[HSE06 on r2SCAN geometries] amorphous InGaZnO4 (cooled at 270 K/ps), Zn atom (bonded to 4 O; 3.77 Å from the defect) at interstitial H (charge -1; as a hydroxyl; nearest metals Ga at 2.4 Å, In at 2.6 Å, In at 2.6 Å, Zn at 3.0 Å and Ga at 3.2 Å) (remark: such values missed their lab check; a learned potential made the glass; it may ionize in a larger cell; metals trap two of the electrons, and in HSE06 such forms are almost never as stable as charge +1; includes a lasting rearrangement of the glass): nuclear quadrupole coupling constant C_Q of ⁶⁷Zn = 18.7 MHz